Simulation summary

1. tantalum in P4_2/mnm, boron interstitial defect, energetically preferred site, B with 7 neighboring Ta: r2SCAN meta-GGA Bader charge of B -1.54 e, Bader volume of B 11.4 Å³
2. Si0.5Ge0.5(100)-(2×1):H with one H per dimer atom, B atom (bonded to 4 H, and to Si of the surface) of intact adsorbed BH3, adsorbed at a surface density of 0.82 × 10¹⁴ per cm²: r2SCAN on r2SCAN+rVV10 geometries (remark: one random arrangement of the alloy) Bader charge of B (ground state) 1.70 e, Bader charge of B (with the core hole, counting its charge) -0.16 e, adsorbate's gain of Bader electrons with the core hole (which overstates the charge transfer) 0.29
3. one boron atom introduced into the amorphous Ti35Al15N50 structure, in one cell, at the most stable site, with nearby atoms N 1.44, N 1.46, N 1.53, Ti 2.39, Al 2.41 Å away: r2SCAN meta-GGA (remark: a most stable site has a host atom moved to another place, and a lower one may have been missed; a learned potential made the glass) Bader charge of B 2.19 e, rough partial volume of B -5.2 Å³, largest displacement of a host atom (one of Al) 3.58 Å
4. h-boron nitride, defect pair of a hydrogen interstitial defect and a boron-on-nitrogen antisite, at the measured lattice, charge +1, atom: B with 1 H at 1.29 Å, 2 N at 1.40 Å and 1 B at 1.84 Å, bonded to the defect's own B: r2SCAN meta-GGA Bader charge of B (ground state) 2.10 e, change in the Bader charge of B (from the perfect crystal) -0.12 e
5. AlSc in Pm-3m, B bound to the Sc vacancy, B adjacent to 4 Al and 3 Sc: r2SCAN meta-GGA Bader charge of B -2.41 e, Bader volume of B 21.6 Å³
6. amorphous HfO2 bearing 6.7 OH groups per square nanometer, B atom (bonded to 3 C, and to O of the surface) of intact adsorbed BMe3, adsorbed at a surface density of 0.84 × 10¹⁴ per cm²: r2SCAN on r2SCAN+rVV10 geometries (remark: one small patch, and a learned potential made the glass) Bader charge of B (ground state) 2.02 e, Bader charge of B (with the core hole, counting its charge) 0.41 e, adsorbate's gain of Bader electrons with the core hole (which overstates the charge transfer) 0.33